{"formula": "Sr(10-11) deposited on CaO(100)", "xc": "r2SCAN+rVV10 with HSE06 band edges", "remark": "this method failed a lab check: a barrier's change between two metals on one substrate", "electron barrier [eV]": 0.905, "hole barrier [eV]": 4.41}
{"formula": "Au(111) deposited on HfS3(001), fit 2", "xc": "r2SCAN+rVV10 with HSE06 band edges", "remark": "this method failed a lab check: a barrier's change between two metals on one substrate", "electron barrier [eV]": 0.117, "hole barrier [eV]": 1.82}
{"formula": "ML InSe in contact with ZrSiTe", "xc": "r2SCAN+rVV10 with HSE06 band edges", "remark": "this method failed a lab check: a barrier's change between two contacts, against spectra", "electron barrier [eV]": 0.855, "hole barrier [eV]": 1.56}
{"formula": "Y on ZnTe(110)", "xc": "r2SCAN with HSE06 band edges", "remark": "this method failed a lab check: a barrier's change between two contacts on one III–V crystal; this method failed a lab check: a barrier's change between two nitrides or other such compounds on Si or Ge", "electron barrier [eV]": 0.660, "hole barrier [eV]": 1.30}
{"formula": "In(101) deposited on ScAl3N4(010) [wurtzite (11-20)]", "xc": "r2SCAN+rVV10 with HSE06 band edges", "remark": "this method failed a lab check: a barrier's change between two metals on one substrate", "electron barrier [eV]": 1.90, "hole barrier [eV]": 3.14}
{"formula": "Pt(100) deposited on AlF3(11-20), fit 3", "xc": "r2SCAN+rVV10 with HSE06 band edges", "remark": "this method failed a lab check: a barrier's change between two metals on one substrate", "electron barrier [eV]": 2.58, "hole barrier [eV]": 8.16}
{"formula": "Im-3m Mo(110) on I41/amd YPO4(100), fit 2", "xc": "r2SCAN+rVV10 with HSE06 band edges", "remark": "this method failed a lab check: a barrier's change between two metals on one substrate", "electron barrier [eV]": 3.28, "hole barrier [eV]": 4.59}
{"formula": "Mo(100) deposited on Ba3As2O8(01-12)", "xc": "r2SCAN+rVV10 with HSE06 band edges", "remark": "this method failed a lab check: a barrier's change between two metals on one substrate", "electron barrier [eV]": 1.64, "hole barrier [eV]": 4.63}
{"formula": "La2SiO5(−101)–Ni(111) interface", "xc": "r2SCAN+rVV10 with HSE06 band edges", "electron barrier [eV]": 2.83}
{"formula": "Fm-3m Au(111) on Cc Cu2SiSe3(010)", "xc": "r2SCAN+rVV10 with HSE06 band edges", "remark": "this method failed a lab check: a barrier's change between two metals on one substrate", "electron barrier [eV]": 0.744, "hole barrier [eV]": 0.669}
{"formula": "Cs(110) deposited on KLaO2(10-14)", "xc": "r2SCAN+rVV10 with HSE06 band edges", "remark": "this method failed a lab check: a barrier's change between two metals on one substrate", "electron barrier [eV]": 1.69, "hole barrier [eV]": 3.44}
{"formula": "amorphous Al0.9Sc0.1O0.91N0.39 on 4H-SiC", "xc": "r2SCAN with hybrid band edges", "remark": "a learned potential made the glass; this method failed a lab check: barrier for electrons", "electron barrier [eV]": 0.608}
{"formula": "LaAlO3(11−20)–Cu(001) interface", "xc": "r2SCAN+rVV10 with HSE06 band edges", "electron barrier [eV]": 1.58}
{"formula": "NiAl(110) on HfO2(101) (tetragonal zirconia structure)", "xc": "r2SCAN+rVV10 with HSE06 band edges", "electron barrier [eV]": 2.18}
{"formula": "TiW(111) [bcc (111)] deposited on hexagonal Si3N4(0001)", "xc": "r2SCAN+rVV10 with HSE06 band edges", "remark": "this method failed a lab check: a barrier's change between two metals on one substrate", "electron barrier [eV]": 3.10, "hole barrier [eV]": 2.69}
{"formula": "Fm-3m Cu(111) on P212121 BeO2H2(101)", "xc": "r2SCAN+rVV10 with HSE06 band edges", "remark": "this method failed a lab check: a barrier's change between two metals on one substrate", "electron barrier [eV]": 2.49, "hole barrier [eV]": 5.11}
{"formula": "CoSi2(111) deposited on ScAl3N4(010) [wurtzite (11-20)]", "xc": "r2SCAN+rVV10 with HSE06 band edges", "remark": "this method failed a lab check: a barrier's change between two metals on one substrate", "electron barrier [eV]": 1.87, "hole barrier [eV]": 3.17}
{"formula": "I41/amd Zr9S2(110) on Imma Ca3GeO(100)", "xc": "r2SCAN+rVV10 with HSE06 band edges", "remark": "this method failed a lab check: a barrier's change between two metals on one substrate", "electron barrier [eV]": 0.590, "hole barrier [eV]": 0.0201}
{"formula": "a-AlTaO4/GaN gate stack", "xc": "r2SCAN with hybrid band edges", "remark": "a learned potential made the glass; this method failed a lab check: barrier for electrons", "electron barrier [eV]": 1.95}
{"formula": "CoGa(111) deposited on hexagonal BN(0001)", "xc": "r2SCAN+rVV10 with HSE06 band edges", "remark": "this method failed a lab check: a barrier's change between two metals on one substrate", "electron barrier [eV]": 2.32, "hole barrier [eV]": 3.20}
{"formula": "Pt(111) deposited on Al4CO4(110)", "xc": "r2SCAN+rVV10 with HSE06 band edges", "remark": "this method failed a lab check: a barrier's change between two metals on one substrate", "electron barrier [eV]": 3.35, "hole barrier [eV]": 1.85}
{"formula": "ZrN(100) deposited on Cu3PSe4(110)", "xc": "r2SCAN+rVV10 with HSE06 band edges", "remark": "this method failed a lab check: a barrier's change between two metals on one substrate", "electron barrier [eV]": 0.307, "hole barrier [eV]": 0.765}
{"formula": "Im-3m Nb(100) on P21/c ZrO2(110), fit 3", "xc": "r2SCAN+rVV10 with HSE06 band edges", "remark": "this method failed a lab check: a barrier's change between two metals on one substrate", "electron barrier [eV]": 0.975, "hole barrier [eV]": 4.23}
{"formula": "FePt(100) deposited on tetragonal HfO2(001), fit 2", "xc": "r2SCAN+rVV10 with HSE06 band edges", "remark": "this method failed a lab check: a barrier's change between two metals on one substrate", "electron barrier [eV]": 1.68, "hole barrier [eV]": 4.63}